Simulation summary

r2SCAN+rVV10 with HSE06 band edges run on Pbam Pb3O4(100) on C2/m MgMoO4(010) finished: VBM of the film relative to the substrate = 1.36 eV, CBM of the film relative to the substrate = -2.02 eV
r2SCAN+rVV10 with HSE06 band edges run on R-3m SrCN2(01-12) on I4mm Pb2ZrTiO6(100) [perovskite (110)], fit 2 finished: VBM of the film relative to the substrate = 0.109 eV
r2SCAN+rVV10 with HSE06 band edges run on P4₂/mnm ZnF₂(101)/P3̄m1 Mg₃Sb₂(101̄1) heterojunction finished: VBM of the film relative to the substrate = -5.05 eV, CBM of the film relative to the substrate = 0.588 eV
r2SCAN+rVV10 with HSE06 band edges run on P4/mmm K2PtCl4(001) on I-42d CuInSe2(110), fit 2 finished: VBM of the film relative to the substrate = -0.947 eV, CBM of the film relative to the substrate = 1.38 eV
r2SCAN+rVV10 with HSE06 band edges run on Cmc2₁ Si₂N₂O(110)/P4₂/mnm MgTa₂O₆(101) heterojunction finished: VBM of the film relative to the substrate = 0.761 eV, CBM of the film relative to the substrate = 2.97 eV
r2SCAN+rVV10 with HSE06 band edges run on P6₃/mmc WSe₂(0001)/P6₃/mmc BaAgSb(0001) heterojunction finished: VBM of the film relative to the substrate = -1.35 eV, CBM of the film relative to the substrate = -0.285 eV
r2SCAN+rVV10 with HSE06 band edges run on P3̄m1 Ag₂BaS₂(0001)/P3̄m1 La₂O₃(0001) heterojunction finished: VBM of the film relative to the substrate = 1.13 eV, CBM of the film relative to the substrate = -2.16 eV
r2SCAN+rVV10 with HSE06 band edges run on P4₂/nmc ZrO₂(001)/Fm3̄m ScN(100) heterojunction finished: VBM of the film relative to the substrate = -3.11 eV, CBM of the film relative to the substrate = 1.66 eV
r2SCAN+rVV10 with HSE06 band edges run on Amm2 La₄O₄Se₃(010)/P4/nbm BaAl₂Te₄(100) heterojunction finished: VBM of the film relative to the substrate = 0.356 eV, CBM of the film relative to the substrate = 0.573 eV
r2SCAN+rVV10 with HSE06 band edges run on Fd3̄m Ge(100)/R3̄m KLaTe₂(011̄2) heterojunction finished: VBM of the film relative to the substrate = 1.46 eV, CBM of the film relative to the substrate = 0.175 eV
r2SCAN+rVV10 with HSE06 band edges run on Pnma GeSe(100)/R3̄m CdCN₂(112̄0) heterojunction finished: VBM of the film relative to the substrate = 0.434 eV, CBM of the film relative to the substrate = -1.83 eV
r2SCAN+rVV10 with HSE06 band edges run on P6₃/mmc BaAgSb(101̄2)/F4̄3m CdTe(110) heterojunction finished: VBM of the film relative to the substrate = 1.05 eV, CBM of the film relative to the substrate = 0.116 eV
r2SCAN+rVV10 with HSE06 band edges run on P4₂/mnm TiO₂(100)/Pm3̄m BaSnO₃(100) heterojunction finished: VBM of the film relative to the substrate = 0.204 eV, CBM of the film relative to the substrate = 0.994 eV
r2SCAN+rVV10 with HSE06 band edges run on P3̄m1 Ge₂Sb₂Te₅(0001)/Fm3̄m Rb₂TeCl₆(111) heterojunction finished: VBM of the film relative to the substrate = 2.10 eV, CBM of the film relative to the substrate = -0.644 eV
r2SCAN+rVV10 with HSE06 band edges run on Fdd2 Sr₃P₄(100)/Pm3̄m BaSnO₃(100) heterojunction finished: VBM of the film relative to the substrate = 2.57 eV, CBM of the film relative to the substrate = 1.49 eV
r2SCAN+rVV10 with HSE06 band edges run on Pnma Tl₂BeF₄(001)/Fd3̄m Si(100) heterojunction finished: VBM of the film relative to the substrate = -2.98 eV, CBM of the film relative to the substrate = 0.976 eV